compound & space group & case & method & remark & result \\
\hline
TlSe-type InGaSe$_{2}$ & - & - & r2SCAN+SOC & - & average DOS within approximately ±0.2 eV of the Fermi level 0.087 states/eV per atom \\
In$_{3}$GaSe$_{3}$S & - & two-dimensional (2D) nanosheet & DFT-LDA & doubtful & ionization potential (IP) 5.94 eV \\
Sc$_{2}$CoGa & Fm$\bar{3}$m & - & DFT-LDA & not the ground state & computed energy gap 0.00 eV \\
ZrNb$_{4}$Mn$_{5}$ & P4/mmm & (1 0 1) facet, slab thickness = 6.0 Å & HSE12s & doubtful & vacuum work function 3.42 eV \\
Fe$_{2}$PtPd & P4/mmm & (1 1 0) facet, slab thickness = 9.5 Å & GAM & - & total magnetic moment per atom 1.77 μB per atom \\
Sr$_{3}$MgIn$_{2}$ & P4/mmm & (1 1 0) facet, slab thickness = 5.7 Å & DFT (PBEsol) & - & computed energy gap 0.00 eV \\
Ag$_{4}$Al$_{5}$ & I4/mmm & - & PET-OMat-S (machine-learned potential) & - & lowest q = 0 optical phonon frequency ν$_{opt}$ (minus sign if imaginary) 45.89 cm⁻¹ \\
Co$_{2}$Ga$_{3}$Sn & Fmm2 & - & PET-OMat-S (machine-learned potential) & - & Voigt–Reuss–Hill shear modulus 48.82 GPa; Young's modulus (Voigt–Reuss–Hill average) 124.8 GPa; highest Γ-point phonon frequency of the simulation cell 286.8 cm⁻¹; Poisson's ratio ν$_{H}$ in the Hill approximation 0.278; polycrystalline longitudinal sound velocity 4.527 km/s; shear sound speed (polycrystalline) 2.511 km/s \\
NbVB & I4/mmm & - & r2SCAN meta-GGA & - & average DOS within approximately ±0.4 eV of the Fermi level 0.439 states/eV per atom \\
Al$_{4}$PSb$_{3}$ & R3m & neutral $\mathrm{Sb_{P}}$ defect, 32-site supercell, all Δμ = 0 relative to the elemental phases & DFT (PBEsol) & - & defect formation enthalpy ΔH$_{f}$ 0.46 eV \\
KCaAs & P4/nmm & (100) surface, 5.1 Å film & DFT (PBEsol) & - & surface energy per unit area 0.43 J m⁻² \\
TlSe-type InGaTe$_{2}$ & I4/mcm & $\mathrm{Mn_{In}}$ defect, on 1 of 8 sublattice sites & r2SCAN+rVV10 & doubtful: the moment doesn't fit the electron count, so bands are partly filled on this k-mesh & total magnetization of the cell 5.678 μB; maximum local spin moment 5.079 μB \\
SrHI & P4/nmm & two-dimensional (2D) nanosheet, 1-layer-thick film & HSE06+D3 & - & computed direct band gap 5.127 eV \\
Ag$_{2}$HgGeS$_{2}$Se$_{2}$ & Fmm2 & (1 1 0) facet, slab thickness = 8.6 Å & DFT (PBEsol) & - & computed direct band gap 0.785 eV \\
GeC & P3m1 & $\mathrm{Sb_{Ge}}$ defect (site 5 of 5), 5% Sb doping & PBEsol+D3(BJ) & - & computed maximum gap around the Fermi energy 1.769 eV; computed ε(lowest unoccupied) − ε(highest occupied) 0.000 eV \\
CrCo5 & C2/m & - & DFT (PBEsol) & doubtful & lattice constant a 7.736 Å; unit-cell parameter b 3.447 Å; c-axis length 4.890 Å; calculated density 9.308 g/cm^3; average nearest-neighbor distance ⟨d$_{NN}$⟩ 2.435 Å; lattice angle β of the conventional cell 108.4 degrees \\
Ba$_{3}$Ca$_{3}$As$_{2}$P$_{4}$ & P$\bar{6}$2m & neutral $\mathrm{As_{i}}$ defect, 36-site supercell, all Δμ = 0 relative to the elemental phases & PBEsol+D3(BJ) & doubtful: it includes the strain energy of another functional's geometry & defect formation enthalpy ΔH$_{f}$ 0.46 eV \\
V$_{2}$CdCl$_{6}$ & C2/m & two-dimensional (2D) nanosheet, 1-layer-thick film & r2SCAN+rVV10 & not the ground state & maximum local spin moment 2.622 μB \\
K$_{2}$MgGeS$_{4}$ & C2 & (1 0 0) facet, slab thickness = 10.6 Å & r2SCAN+D3(BJ) & - & ionization potential (IP) 6.00 eV \\
InGa$_{2}$P$_{3}$ & C2 & neutral $\mathrm{V_{Ga}}$ defect (site 1 of 2), 36-site supercell, all Δμ = 0 relative to the elemental phases & HSE06 hybrid DFT & doubtful: it includes the strain energy of another functional's geometry & defect formation enthalpy ΔH$_{f}$ 5.60 eV \\
CdZnHg$_{2}$STe$_{3}$ & Amm2 & - & DFT-LDA & - & CdHg$_{3}$STe$_{3}$–CdZn$_{3}$STe$_{3}$ mixing energy (Amm2 endmembers as reference) 2.176 meV per atom \\
Cd4Zn4S5Te3 & P3m1 & neutral Zn-on-Te antisite (next to 3 Cd and 1 Zn), 48-atom cell & HSE06 hybrid DFT & - & average outward movement of the atoms coordinating the defect site -0.172 Å; maximum change in position of a host atom 0.427 Å \\
Ti$_{4}$GeSi & P4/mcc & (1 0 1) facet, slab thickness = 3.9 Å & DFT-LDA & - & vacuum work function 3.92 eV \\
Mg$_{3}$Y$_{3}$CuZnGa & P3 & neutral $\mathrm{V_{Y}}$ defect, 27-site supercell, all Δμ = 0 relative to the elemental phases & r2SCAN meta-GGA & - & defect formation enthalpy ΔH$_{f}$ 3.25 eV \\
Cu$_{2}$AsSe$_{2}$S & Cmc2$_{1}$ & (0 1 0) facet, slab thickness = 11.0 Å & HSE06 hybrid DFT & doubtful: it includes the strain energy of another functional's geometry & surface energy per unit area 0.08 J m⁻² \\
rock-salt GaN & Fm$\bar{3}$m & $\mathrm{Cd_{Ga}}$ defect, on 1 of 27 sublattice sites & DD-RSH-CAM & doubtful & total magnetization of the cell 0.250 μB; maximum local spin moment 0.027 μB \\
Y$_{3}$AsS$_{2}$ & Immm & neutral $\mathrm{B_{i}}$ defect, calculated in a cell of 30 atoms & DFT-LDA & - & average DOS within approximately ±0.4 eV of the Fermi level 0.367 states/eV per atom \\
CaGe$_{2}$O$_{5}$ & P$\bar{1}$ & $\mathrm{Re_{Ge}}$ defect (site 1 of 3), on 1 of 8 sublattice sites & evGW0@r2SCAN & - & computed maximum gap around the Fermi energy 3.087 eV; computed ε(lowest unoccupied) − ε(highest occupied) 3.087 eV \\
SrAgIn2 & R-3m & (11-20) surface, 9.3 Å film & DFT-LDA & doubtful: it includes the strain energy of another functional's geometry & surface energy per unit area 0.81 J m⁻² \\
VIr8 & - & (110) film, about 11 Å thick ({100} on the underlying cubic axes), with Co for the outermost Ir & r2SCAN meta-GGA & doubtful & vacuum work function 4.09 eV \\
NaBa4B3N6 & Im-3m & - & HSE06 hybrid DFT & - & computed maximum gap around the Fermi energy 3.208 eV; computed ε(lowest unoccupied) − ε(highest occupied) 3.208 eV \\
CoMoAs2 & P63/mmc & (10-10) surface, 11.8 Å film & DFT (PBEsol) & - & computed energy gap 0.00 eV \\